First-principles data

When ZrPd2Pt5 (space group #139) is calculated with r2SCAN, the absorption of a small sphere in water (400 to 700 nm) is 13 μm²/μm³ and the absorption of a small sphere in water (700 to 1350 nm) is 3.0 μm²/μm³.